With r2SCAN+rVV10, we obtain for BaAl2Sb2 [R-3m] an ωp of 0.46 eV, an rms band velocity at the Fermi level of 3.08 ×10⁵ m/s, a ρλ of 798 ×10⁻¹⁶ Ω m², a minimum unscreened plasma frequency of 0.44 eV, an ωp,max of 0.50 eV and a resistivity × MFP along the best axis of 772 ×10⁻¹⁶ Ω m².
With r2SCAN, we obtain for MnAu6Ga [C2/m] an ωp of 5.98 eV, an rms band velocity at the Fermi level of 9.22 ×10⁵ m/s, a ρλ of 13.5 ×10⁻¹⁶ Ω m², a minimum unscreened plasma frequency of 5.38 eV, an ωp,max of 6.38 eV and a resistivity × MFP along the best axis of 11.9 ×10⁻¹⁶ Ω m².